Task: estimate the GGA-PBEsol result for Na2Nb3S6 [R32] (uniaxial strain ∥ [0001]: -1%).
Answer: volume per atom 18.8 Å3/atom